DFT results

[r²SCAN] KCu5V3O13 (P-1): magnetic moment = 0.00 Bohr magnetons per atom
[r²SCAN] Co5CuSe8 (No. 216): magnetic moment = 0.14 Bohr magnetons per atom
[r²SCAN] AuCoBa2N (No. 123): magnetic moment = 0.00 Bohr magnetons per atom
[r²SCAN] Rh4CrGe2 (No. 166): magnetic moment = 0.00 Bohr magnetons per atom
[r²SCAN+rVV10] WNb3Te6Se2 (No. 44): magnetic moment = 0.00 Bohr magnetons per atom
[r²SCAN] GaMn6Ge (No. 187): magnetic moment = 0.72 Bohr magnetons per atom
[r²SCAN+rVV10] SnUK2Te4 (No. 10): magnetic moment = 0.00 Bohr magnetons per atom
[r²SCAN+rVV10] MoCuRb2Se4 (No. 70): magnetic moment = 0.00 Bohr magnetons per atom
[r²SCAN+U+rVV10] Tl4Mn3Cl10 (I4/mmm): magnetic moment = 0.00 Bohr magnetons per atom
[r²SCAN] ZnFe3Mn2 (No. 123): magnetic moment = 0.45 Bohr magnetons per atom
[r²SCAN] Am4CeN5 (No. 166): magnetic moment = 0.00 Bohr magnetons per atom
[r²SCAN+U] TiCo3O8 (No. 186): magnetic moment = 0.00 Bohr magnetons per atom